Computed values

Calculations on BaPbTi2O6 (I4mm, No. 107) with WC (remark: doubtful: it includes the strain energy of another functional's geometry) yield an energy relative to the composition-weighted average of PbTiO3 and BaTiO3 in their P4mm forms of 1.616 meV per atom.